La2Rh2Sn [C2/c], (101) surface | DFT (r2SCAN) | work function: 3.27 eV
CrB-type HfAl(130) | DFT (r2SCAN) | surface energy per unit area: 2.03 J m-2